r²SCAN+rVV10 gives LaOS [Cmce] an Eb (hydrogenic acceptor) of 129.2 meV, an acceptor Bohr radius of 3.9 angstrom, an Eb (hydrogenic donor) of 116.1 meV, a hydrogenic donor radius of 4.18 angstrom and an ε_static (point-charge screening) of 14.6.

r²SCAN+rVV10 predicts that Bi3AlS6 [P21/m] has an Eb (hydrogenic acceptor) of 17.1 meV, an acceptor Bohr radius of 12.8 angstrom and an ε_static (point-charge screening) of 33.7.

r2SCAN predicts that PbGe7O16 [Immm] has an Eb (hydrogenic acceptor) of 140.0 meV, an acceptor Bohr radius of 3.5 angstrom, an Eb (hydrogenic donor) of 15.8 meV, a hydrogenic donor radius of 29.4 angstrom and an ε_static (point-charge screening) of 15.5.